First-principles data

Formula	Space group	System	Method	Calculated energy gap [eV]	measured
Li2MgZnH6	R3	at 3 GPa	HSE06	3.76	-
LuIr	P63/mmc	-2.4% uniaxial strain along [0001]	HSE12s	0.00	-
YNiHgGe2	I-4m2	-	HISS	0.00	-
Ge	P43212	+3% biaxial strain in the (001) plane, other dimensions held	GFN1-xTB (tight binding)	0.34	-
ordered LiMg₀.₅Cd₀.₅As	P4̄m2	-	DD-r2SCANH	1.78	-
cubic ZrO₂	Fm3̄m	-	HSE06	5.02	band gap 5.8 eV (cubic fluorite, indirect)
ZrTi₄MoN₆	P3m1	-	HSE06	0.00	-
Cs₂HgGeSe₄	I4̄2m	uniaxial ε_[110] = -3.6%, ε⊥ = 0	LDA	1.21	-
YAl₃O₆	R3	uniaxial ε_[0001] = +2.25%, ε⊥ = 0	WC	5.00	-
Ti₆HfAl	P6̄m2	biaxially strained by +0.5% in the (0001) plane	HSE06	0.00	-
MgLa2Zn3Al4	P-4m2	-	HSE06	0.00	-
Ta5Co	C2/m	-	HISS	0.00	-
FeTaO₄	I4̄m2	biaxially strained by -1.2% in the (001) plane	r2SCAN0	4.68	-
Ti₂SiC	P4/mmm	-1% axial strain in the [100] direction	LDA	0.00	-
ordered HgS₀.₅Se₀.₂₅Te₀.₂₅	I4̄2m	constrained to the Cd₄S₂SeTe lattice	M06-SX	0.15	-
TlAlS2	I-4m2	-	PBEsol	1.43	-
zinc-blende ZnSe	-	-	TM	1.60	band gap 2.7 eV (bulk)
ordered Sc₀.₅In₀.₂₅Al₀.₂₅N	R3̄m	+2% axial strain in the [0001] direction	PBEsol	1.33	-
MgGa₂SiP₄	I4̄2m	constrained to the MgGa₂SiAs₄ lattice	DD-r2SCANH	1.97	-
NbRh₃Cd₂	P4/mmm	-	HSE06	0.00	-
Ti₃Fe₂Ga₃	P6̄2m	-	r2SCAN	0.00	-
Ag₂CdSiTe₄	I4̄2m	-	Hartree-Fock	6.60	-
MgGeP₂	I4̄2d	+2.4% axial strain in the [001] direction	LDA	1.39	unstrained MgGeP2 (sphalerite, F-43m): band gap 2.0 eV
Rh₃Ir	Pm3̄m	-	HSE06	0.00	-
RuNi3Si8	Pm-3m	+1.6% biaxial strain in the (001) plane	HSE06	0.00	-
Mg₃Zn₃Se₅Te	P3m1	-	B3PW91	2.05	-
BaCaOSe	P6₃mc	-	BEEF-vdW	3.04	-
Ag₂ZnGeS₂Se₂	Fmm2	-	HSE12	1.42	-
LiScAlBiO₆	R3	-	r2SCAN	1.77	-
Mg4ZrAg	P4/mmm	-	LDA	0.00	-
RuSbAs	P21/c	-	HSE03	0.00	-
ordered BaRu₂GeAs₀.₅P₀.₅	Amm2	-	HSE06	0.00	-